Calculated properties

Task: estimate the HSE06-D3(BJ) on r2SCAN+rVV10 geometries result for a parallel bilayer of CdBr2 on InSe midway between AbbA BcA and AbbA CaB stacking (stacking written from the bottom layer up, anion sites capitalized, lattice mismatch fully accommodated by strain) (remark: not checked against measurements; sensitive to the layer spacing, which this method didn't relax).
Answer: energy relative to AbbA BcA stacking 20.18 meV per unit cell

Task: estimate the r2SCAN+rVV10 result for a C atom (in C10H24MoN3; bonded to 3 H and C; one of 6 alike) of the adsorbed product of the step O-H* + Mo(NtBu)2(NMe2)2 → O-Mo(NtBu)2(NMe2)* + HNMe2 on α-cristobalite SiO2(101) with 4.9 single silanols per nm² (coverage 0.61 per nm²) (remark: the product may have lower forms).
Answer: bond length C-H 1.09 Å, bond length C-C 1.53 Å and height above the adsorbate-free surface's top heavy atom 1.9 Å

Task: estimate the ωB97M-V//ωB97X-D3(BJ) result for bond cleavage in isolated SiH(OH)⁻ giving SiH⁻ + OH (remark: not checked against measurements).
Answer: dissociation energy at 0 K 4.27 eV

Q: What does scalar-relativistic r2SCAN give for an isolated neutral O–Ar atom pair (ΔE = E_pair − ΣE_atom, lowest electronic state identified) (remark: not checked against measurements)?
A: The interaction energy (0.8 Å apart) is 73.64 eV, the interaction energy (0.9 Å apart) is 41.28 eV, the interaction energy (1 Å apart) is 23.26 eV, the interaction energy (1.1 Å apart) is 13.22 eV, the interaction energy (1.2 Å apart) is 7.671 eV and the interaction energy (1.3 Å apart) is 4.640 eV.

Q: What does PBEsol give for (Sc, Ta) co-doped rutile TiO₂ with 4 Sc and 4 Ta on Ti sites in 8 formula units (lowest-energy config. found, stress = 0, SG P4̄21m, ideal rutile axes a ≤ b) (remark: not checked against measurements)?
A: The lattice constant a is 4.746 Å, the lattice constant b is 4.746 Å, the lattice constant c is 3.135 Å and the volume per formula unit is 35.30 Å³.

Task: estimate the r2SCAN+rVV10 result for an S atom (in C2H5S; bonded to C, and to 2 In of the surface) of the adsorbed product of the step OH* + EtSH → SEt* + H2O on hydroxylated (111) surface of bixbyite-type In₂O₃ with a bridging OH coverage of 3.4 nm⁻² (surface concentration Γ = 0.56 nm⁻²) (remark: the product may have lower forms).
Answer: bond length S-C 1.84 Å, shortest bond length S-In (to the surface) 2.66 Å, longest bond length S-In (to the surface) 2.69 Å and height above the adsorbate-free surface's top heavy atom 0.5 Å

Task: estimate the LAK with a full core hole on r2SCAN geometries result for an O atom (of a hydroxyl; neighbours Zn at 2.07 Å (which has 5 O), Zn at 2.09 Å (5 O), In at 2.26 Å (7 O); H at 0.988 Å; 0.99 Å from the defect) at interstitial H (charge +1; as a hydroxyl; nearest metals Zn at 2.2 Å, Zn at 2.4 Å, Zn at 2.7 Å, In at 2.7 Å and In at 2.9 Å) in amorphous InGaZnO4 (1 eV broadening, energy scale calibrated to ZnO's measured peak) (remark: such values missed their lab check; a learned potential made the glass).
Answer: onset of the O K-edge absorption (where the cross-section reaches 0.25 Mb) 533.98 eV, centroid of the O K-edge absorption (over 528 to 548 eV) 539.76 eV, peak energy of the O K-edge absorption (1st of 2 peaks) 536.0 eV and peak energy of the O K-edge absorption (2nd of 2 peaks) 538.6 eV

Task: estimate the HSE06 result for a C-for-Zr substitution in tetragonal ZrO₂ (atoms exchanged with reservoirs of the pure elements) (remark: a hybrid suits this metal reservoir poorly; not checked against measurements).
Answer: formation energy with Fermi level in mid gap 9.03 eV, most stable charge with Fermi level in mid gap 0.00 e, formation energy with Fermi level at valence band top (charge +4) 2.24 eV, formation energy with Fermi level at valence band top (charge +2) 5.33 eV, formation energy with Fermi level at valence band top (charge 0) 9.03 eV and formation energy with Fermi level at valence band top (charge -4) 27.16 eV

Task: estimate the r2SCAN result for Si-site Al at the (110) twin boundary in NiSi (MnP structure type) (replacing silicon 1.9 Å from the grain-boundary plane, one solute atom for every 0.68 nm²) (remark: not checked against measurements).
Answer: segregation energy from a substitutional site in bulk NiSi (negative if bound) 0.00 eV

Q: What does CCSD(T)//ωB97X-D3(BJ) give for the gas-phase dissociative electron attachment e⁻ + SnMe(CF3) → Sn(CF3) + CH3⁻ (remark: not checked against measurements)?
A: The thermochemical threshold energy at 0 K is 2.37 eV.

Task: estimate the RPBE//rev-vdW-DF2 result for the reaction SiH3CH3* → SiH2CH3* + H* on Si-terminated ZrSi2(021) (axes c < a < b) (remark: not checked against measurements).
Answer: reaction energy (each species adsorbed separately) -1.20 eV

Task: estimate the PBE0-D3(BJ)//ωB97X-D3(BJ) result for the gas-phase dissociative ionization e⁻ + HfBr(NMe2)3 → HfBr(NMe2)2 + NMe2⁺ + 2 e⁻ (remark: not checked against measurements; a ground state's spin is unsure; the ion is taken intact, though it has a lower isomer).
Answer: thermochemical threshold energy at 0 K 12.76 eV

Q: What does LAK give for BaRu₂P₂ (I4/mmm) (relaxed using the r2SCAN functional)?
A: The product ρλ of resistivity and mean free path (constant mean free path, along a) is 19.6 ×10⁻¹⁶ Ω m², the product ρλ of resistivity and mean free path (constant mean free path, along c) is 40.2 ×10⁻¹⁶ Ω m² and the product ρλ of resistivity and mean free path (constant mean free path, from the conductivity's mean over directions) is 23.6 ×10⁻¹⁶ Ω m².

Q: What does r2SCAN ΔSCF on r2SCAN+rVV10 geometries give for an F atom (in CF; bonded to C) of reacted CF2 (split into CF (on Mo) and F (on Mo)) on bare Mo(110) (coverage 0.89 per nm²) (remark: not checked against measurements; other products may be lower)?
A: The core-level F 1s binding-energy shift (relative to F bonded to C in gaseous CF2, after adding the adsorbate-free surface's work function) is -5.70 eV, the initial-state part of the F 1s shift (relative to F bonded to C in gaseous CF2, after adding the adsorbate-free surface's work function) is -1.75 eV and the final-state (screening) part of the F 1s shift (relative to F bonded to C in gaseous CF2, after adding the adsorbate-free surface's work function) is -3.95 eV.

Q: What does PBEsol give for a pseudomorphic Ir overlayer on Ru(0001) (remark: the same calculation in r2SCAN+rVV10 missed its lab check on wetting)?
A: The energy per atom to add monolayer 1 from the unstrained bulk metal (negative if it wets) is -0.29 eV, the energy per atom to add monolayer 2 from the unstrained bulk metal is 0.09 eV, the energy per atom to add monolayer 3 from the unstrained bulk metal is 0.03 eV, the change in surface energy from the first monolayer, against the bulk metal is -0.75 J/m², the binding energy per atom of the first monolayer against free atoms (positive if bound) is 8.67 eV and the energy per atom to bury the first monolayer under the substrate's top layer is 0.32 eV.

Task: estimate the rev-vdW-DF2 result for CH₂ adsorbed on Ir(111) already carrying 7.8 CH adsorbates per square nanometre (slab cell with a surface area of 1.03 nm²).
Answer: net Bader charge on the adsorbate -0.20 e, work function change on adsorption -0.10 eV and highest harmonic wavenumber of the adsorbate 3018 cm-1

Q: What does B2GP-PLYP-D3(BJ)//ωB97X-D3(BJ) give for the dissociation of gaseous Pd(OH) into Pd and OH (remark: not checked against measurements)?
A: The bond dissociation energy at 0 K is 2.20 eV.

Q: What does HSE06 on r2SCAN+rVV10 geometries give for the polar o-phase of HfO₂ (Pca2₁) ((001) film, ε_xx = ε_yy = 0%, lowest unconstrained switching pathway found, 32 f.u. switched) (remark: not checked against measurements)?
A: The switching barrier is 40.7 meV per formula unit.

Task: estimate the r2SCAN result for one Mo atom dissolved in the fluorosilicate dielectric (SiOF) with 7% F (defect charge +1, ensemble average over cells) (remark: not checked against measurements; the glass is a bond-switching model).
Answer: barrier to migrate 10 Å from its lowest site 0.64 eV

Task: estimate the ωB97M-V//ωB97X-D3(BJ) result for the gas-phase dissociation ZnMe(SMe)⁺ → Zn(SMe) + CH3⁺ (remark: not checked against measurements).
Answer: dissociation energy at 0 K 4.32 eV

Q: What does r2SCAN+rVV10 give for aluminum- and fluorine-doped tetragonal Hf₀.₅Zr₀.₅O₂ (space group P42/nmc) with Al on 12.5% of the cation sites and F on 6.25% of the anion sites (unstressed, disorder represented by a single Hf₁₄Zr₁₄Al₄O₆₀F₄ quasirandom cell) (remark: this method missed its lab check; the tetragonal cell is distorted, and is tetragonal only on average)?
A: The mean static permittivity (at fixed strain) is 35.0, the lowest principal static permittivity (at fixed strain) is 18.2, the middle principal static permittivity (at fixed strain) is 40.2 and the highest principal static permittivity (at fixed strain) is 46.5.

Q: What does r2SCAN give for an oxygen divacancy in cubic Y₂O₃ (global-minimum configuration found for each charge state) (remark: not checked against measurements)?
A: The relaxation volume (charge -1, Fermi level at the valence band top) is 4.2 Å³ and the relaxation volume (charge -1, Fermi level at the conduction band bottom) is -0.1 Å³.

Q: What does transition-state theory on rev-vdW-DF2//r2SCAN+rVV10 give for the reaction MoOCl4 → MoOCl3* + Cl* on clean amorphous Al₂O₃ (A = 1.11 nm², P = 10 Pa) (remark: this method missed its lab check on sticking probabilities; one patch of a glass that a learned potential made)?
A: The log10 of the reverse rate constant in s⁻¹ (250 °C) is -2.6 and the log10 of the reaction probability per collision (250 °C) is 0.0.

Q: What does RPBE//rev-vdW-DF2 give for the carbon-depositing step CH₂C(O)CHC(C)O* → CH₂C(O)CHCO* + C* on the (0001) face of ruthenium?
A: The activation barrier from the adsorbed reactant is 0.62 eV.

Q: What does r2SCAN ΔSCF give for an O atom (neighbours Ga at 1.84 Å (which has 3 O), Ga at 1.87 Å (4 O), Zn at 1.97 Å (5 O); 2.88 Å from the defect) at an O vacancy holding two H (charge 0; as two H on metals; the missing O was bonded to 1 In, 1 Ga and 1 Zn; nearest metals Ga at 2.2 Å, Zn at 2.2 Å, In at 2.3 Å, Zn at 3.3 Å and Zn at 3.5 Å) in amorphous 1:3:6 indium-gallium-zinc oxide (remark: not checked against measurements; a learned potential made the glass)?
A: The core-level O 1s binding-energy shift (relative to its element's mean in the defect-free film) is 0.26 eV.

Q: What does PBEsol ΔSCF on r2SCAN+rVV10 geometries give for a Cl atom (in ClMoO2; bonded to Mo) of the adsorbed product of the step MoO2Cl2 → MoO2Cl* + Cl* on bare W(110) (coverage 0.88 per nm²) (remark: its lab check passed, but had no case like this; the product may have lower forms)?
A: The core-level Cl 2p3/2 binding energy (from the Fermi level, calibrated to one measured line) is 198.04 eV.

Task: estimate the r2SCAN + a wind-force scattering model result for the jump of one host Mo atom into a neighboring Mo vacancy in Mo3Al (Pm-3n) (3.03 Å jump with fractional vector -0.25, 0.5, -0.25) (remark: this method missed its lab check; its sign is often wrong in transition metals).
Answer: electron-wind coefficient K, the wind's effective charge times the resistivity (negative if pushed along the electron flow) (current along the jump) -207 μΩ cm

Task: estimate the r2SCAN+rVV10 result for HfO₂ in the tetragonal P42/nmc structure with Gd replacing 6.25% of the cations, charge-balanced by vacancies on 1.56% of the O sites (0% biaxial strain relative to the polar phase's (001) plane, lowest-energy orientation for this phase, one Hf₃₀Gd₂O₆₃ SQS cell) (remark: the tetragonal cell is distorted, and is tetragonal only on average).
Answer: mean Born effective charge of Gd 4.02 e, mean Born effective charge of Hf 5.18 e and mean Born effective charge of O -2.60 e

Q: What does PBEsol (partly with r2SCAN force constants) + T-matrix and Boltzmann transport give for a Ge-for-Al substitution in B3 AlSb (charge +1, defect conc. 1E20 cm-3, w/o free-carrier scattering) (remark: the same calculation in r2SCAN missed its lab check on dopants that give free carriers; the defect's scattering is probably a little low)?
A: The lattice thermal conductivity at 300 K (free paths limited by boundaries to 20 nm) is 4.42 W/(m K), the lattice thermal conductivity at 300 K (free paths limited by boundaries to 100 nm) is 9.98 W/(m K) and the lattice thermal conductivity at 300 K (free paths limited by boundaries to 1000 nm) is 20.0 W/(m K).

Task: estimate the transition-state theory on r2SCAN+rVV10 result for the reaction [C4H9S]* + MoCl5 → Cl* + [C4H9S]MoCl4 at a full inhibitor layer of butanethiol (bound by BuSH + OH* → C4H9S* + H2O; 2.7 per nm²) on a-TiO₂ with an OH site density of 4.1 sites/nm² (A = 1.46 nm², P = 10 Pa) (remark: not checked against measurements; from a constrained structure, not a true saddle; one patch of a glass that a learned potential made; the products lie above the transition state; with estimated vibrations).
Answer: Arrhenius activation energy of the reaction from the adsorbed state (400 °C) 0.20 eV, log10 of the prefactor of the reaction from the adsorbed state in s⁻¹ (400 °C) 13.2, log10 of the rate constant of the reaction from the adsorbed state in s⁻¹ (400 °C) 11.7 and log10 of the reaction probability per collision (400 °C) 0.0

Task: estimate the RPBE on rescaled r2SCAN geometries result for F migration by the interstitial mechanism in Al (Fm-3m) (remark: not checked against measurements).
Answer: migration barrier for diffusion in three dimensions (without zero-point energy) 0.47 eV and migration barrier for diffusion in three dimensions (with zero-point energy from r2SCAN) 0.47 eV

Q: What does r2SCAN give for a Ga atom (bonded to 4 O at 1.82 to 1.89 Å) in amorphous 1:3:2 indium-gallium-zinc oxide (melt-quench model no. 5, without defects) (remark: such values missed their lab check; a learned potential made the glass)?
A: The quadrupole coupling C_Q of ⁷¹Ga is -13.3 MHz and the field-gradient asymmetry η is 0.57.